Formula  System  Theory  Remark  Result
gas-phase reaction GaF3(CO) → GaF3 + CO  -  CCSD(T)//PBE0-D3(BJ)  -  BDE_298 48.3 kJ mol⁻¹
gas-phase reaction TaCl4Br → TaCl3Br + Cl  -  ωB97M-V//PBE0-D3(BJ)  -  BDE_298 338.5 kJ mol⁻¹; Gibbs free energy of reaction at 298 K and 1 bar 294 kJ mol⁻¹; Gibbs free energy of reaction at 500 K and 1 bar 264 kJ mol⁻¹; Gibbs free energy of reaction at 700 K and 1 bar 234 kJ mol⁻¹
gas-phase reaction Ta(NtBu)(OMe)3 → Ta(NtBu)(OMe)2 + OMe  -  PBE0-D3(BJ)  not checked against measurements  BDE_298 453.6 kJ mol⁻¹; reaction entropy ΔSr (298 K, 1 bar) 208 J/(mol K)
gas-phase reaction InBr3(PH3) → InBr3 + PH3  -  ωB97M(2)//PBE0-D3(BJ)  this method missed its lab check  BDE_298 62.5 kJ mol⁻¹
gas-phase reaction CuI2 → CuI + I  -  ωB97M(2)//PBE0-D3(BJ)  spin-orbit coupling is treated only roughly  BDE_298 163.2 kJ mol⁻¹
gas-phase reaction Al(NCO)3 → Al(NCO)2 + NCO  -  r2SCAN-D4//PBE0-D3(BJ)  not checked against measurements  BDE_298 495.2 kJ mol⁻¹
gas-phase reaction SbH2(NHMe) → SbH2 + NHMe  -  r2SCAN-D4//PBE0-D3(BJ)  not checked against measurements  BDE_298 207.7 kJ mol⁻¹
gas-phase reaction W(CO)5(NCMe) → W(CO)4(NCMe) + CO  NCMe: acetonitrile  r2SCAN-D4//PBE0-D3(BJ)  this method missed its lab check  BDE_298 188.3 kJ mol⁻¹
gas-phase reaction Si(NMe2)3(NEtMe) → Si(NMe2)2(NEtMe) + NMe2  -  PBE0-D3(BJ)  not checked against measurements  BDE_298 391.8 kJ mol⁻¹; reaction entropy ΔSr (298 K, 1 bar) 218 J/(mol K)
gas-phase reaction CrO2Cl2 → CrOCl2 + O  -  ωB97M-V//PBE0-D3(BJ)  not checked against measurements; unsure, as CCSD(T) disagrees  BDE_298 326.9 kJ mol⁻¹; Gibbs free energy of reaction at 298 K and 1 bar 278 kJ mol⁻¹; Gibbs free energy of reaction at 500 K and 1 bar 245 kJ mol⁻¹; Gibbs free energy of reaction at 700 K and 1 bar 213 kJ mol⁻¹
gas-phase reaction MoCl4(NCMe)2 → MoCl3(NCMe)2 + Cl  NCMe: acetonitrile  PBE0-D3(BJ)  a ground state's spin is unsure  BDE_298 282.0 kJ mol⁻¹; reaction entropy ΔSr (298 K, 1 bar) 139 J/(mol K)
the gas-phase reaction BiH2(SiH3) → BiH2 + SiH3  -  PBE0-D3(BJ)  not checked against measurements  BDE_298 216.9 kJ mol⁻¹; reaction entropy ΔSr (298 K, 1 bar) 144 J/(mol K)